Computed values

crystal & case & method & length of the Ta–O bond to the leaving group [Å] & imaginary frequency magnitude [cm-1] \\
\hline
third TS in the Ta-O bond-breaking reaction between HF2⁻(aq) and the Ta2O5 model cluster TaO(OH)2-OTaO(OH)2 & 4 further explicit waters, etchant at 1 mol/L, a path on which the metal first binds the new group; at this point: 2 H transfers & B3LYP-D4/C-PCM & 2.007 & 692 \\